We ran r²SCAN on the recoil ejection of Br from the surface of clean Si(100)-p(2×2) buckled-dimer surface after addition of 6.8 Br atoms per nm² (kick along the outward normal to the Br atom, which has 1 Br-Si bond to the surface and is outermost, 1.18 nm² cell at 0 K) (remark: Bader's method divides the host's own bonds unreliably) and found that its average QTAIM charge of the Si atoms directly bonded to it before the impulse is 0.59 e.